Simulation summary

DFT (PBEsol) predicts that Ti substituting for Mn (site 2 of 4) in Mn4PAs3 (Pm) (1 in 16) has a substitution energy E_sub of -0.71 eV.
MACE-MPA-0 (machine-learned potential) gives Nb on the Sn site in ZrSnS₃Se (Imm2) (1 in 4) a substitution energy E_sub of -1.83 eV.
HISS predicts that a (1 0 0)-oriented surface of SrZnOTe (Cmc2₁) (8.5 Å film) has a conduction band minimum below the vacuum level of 2.09 eV.
MS2 gives Mn substituting for Ni (6-fold site) in ScNi5 (P6/mmm) (10% Mn) an average DOS within approximately ±0.4 eV of the Fermi level of 0.835 states/eV per atom, a spin polarisation in the vicinity of the Fermi level of -37.03 %, a net spin magnetization integrated over the cell of 6.798 μ_B and a maximum site-projected spin moment of 3.297 μ_B.
SG4 predicts that Co2ZnB (P21/m) has a calculated electronic band gap of 0.00 eV.
hybrid DFT (HSE06) gives a (1 0 0)-oriented surface of MnCu₄S₅ (I4̄) (16.2 Å film) an average DOS within approximately ±0.2 eV of the Fermi level of 0.252 states/eV per atom, a spin polarisation in the vicinity of the Fermi level of 97.03 % and a maximum site-projected spin moment of 3.219 μ_B.
DFT-LDA gives a (0 0 1)-oriented surface of Ti₄VN₄ (I4/m) (4.2 Å film) a work function Φ of 3.28 eV.
DFT (PBEsol) gives Cu on the In site in cubic spinel CdIn₂O₄ (1 in 8) a substitution energy E_sub of 3.60 eV.
DFT (r2SCAN) gives Sb substituting for Se in Ba4SeTe3 (Cmmm) (1 in 4) a net spin magnetization integrated over the cell of 1 μ_B.
hybrid DFT (HSE06) gives the (100) surface of YFe4Si2 (P42/mnm) (3.5 Å film) (remark: doubtful) a work function Φ of 4.32 eV.
hybrid DFT (HSE06) predicts that GeSi2 (Pmna) (remark: doubtful: the k-points may have missed a band edge, or a crossing of bands) has a calculated widest gap in the density of states around EF of 1.023 eV and a calculated highest occupied to lowest unoccupied eigenvalue gap of 1.023 eV.
HISS gives a (1 0 0)-oriented surface of KAuBr₃ (C2/m) (10.8 Å film) a calculated minimum direct band gap of 1.551 eV.